DFT results

crystal, system, theory, remark, result
freestanding (101)-oriented tetragonal Hf0.5Zr0.5O2 (P42/nmc) thin film with a thickness of 6 cation layers, "indexed on a 3.6 × 3.6 × 5.2 Å cell, Hf and Zr in alternate planes, with 2 H2O taken up on each face, doped with 1 La for Hf and 1 interstitial H per 45 Å² cell, dopants in the outermost cation layer at the face with the higher vacuum level before doping", r2SCAN on r2SCAN+rVV10 geometries, not checked against measurements, energy to dissolve hexagonal La2O3 along with H2O in the host and precipitate monoclinic HfO2 -1.656 eV per La
freestanding (110)-oriented rutile GeO2 (P42/mnm) film 6 cation layers thick, "2×1 cell, bare, doped with 2 La for Ge and 1 O vacancy per 36 Å² cell, dopants in the outermost cation layer", r2SCAN on r2SCAN+rVV10 geometries, not checked against measurements, solution energy (taking up hexagonal La2O3 and giving off rutile GeO2) -0.360 eV per La; doping-induced change in the vacuum level difference (dopant-side surface minus opposite surface) -3.56 eV
freestanding (101)-oriented tetragonal ZrO2 (P42/nmc) thin film with a thickness of 6 cation layers, "indexed on a 3.6 × 3.6 × 5.2 Å cell, bare, doped with 1 La for Zr and 1 F for O per 45 Å² cell, dopants in the middle layers", LDA on r2SCAN+rVV10 geometries, not checked against measurements, solution energy of lanthanum for host + hexagonal La2O3 + HF → La-doped host + monoclinic ZrO2 + H2O -0.780 eV per La; magnitude of the dopant-induced change in the vacuum potential step across the slab 0.20 eV